DFT results

PBEsol gives ditantalum silicide (Ta$_2$Si) [I4/mcm, tetragonal] a length of lattice vector a of 6.136 Å and a c-axis length of 5.041 Å. Experiment gives it a = 6.157 Å (tetragonal). r2SCAN predicts that Cu$_\text{Cd}$ in SrCd$_2$As$_2$ (strontium cadmium arsenide) [P$\bar{3}$m1, trigonal] (1 out of 12) has a length of lattice vector a of 4.442 Å, a c-axis length of 7.488 Å, an average distance from the dopant site to its 4 nearest neighbors of 2.699 Å and a ΔV$_{atom}$/V$_{atom}$ of -1.365 %.